Computed values

When Ca2Ga2Se5 [P-3m1] is calculated with M06-SX, the calculated lowest direct bandgap is 1.177 eV.

When NbPt2 [Fd-3m] is calculated with r2SCAN, the calculated bandgap is 0.0 eV.

When InGa4P3As2 [R3m] (+1.5% uniaxial strain along [11-20]) is calculated with PBEsol, the minimum optical phonon frequency ω_min at the Γ point (imaginary modes negative) is 42.10 cm^-1.

When WPd3 [I4/mmm] (at 2.5 GPa) is calculated with LDA (VWN), the near-Fermi-level density of states (DOS, window half-width ≈ 0.2 eV) is 0.662 states/eV per atom and the mean Fermi velocity ⟨vF⟩ is 3.915 10⁵ m/s.